GeNa$_{2}$S$_{3}$ [P2$_{1}$/c] by PBEsol+D3(BJ) → calculated width of the largest electronic gap close to E$_{F}$ 2.524 eV, calculated HOMO-LUMO gap 2.524 eV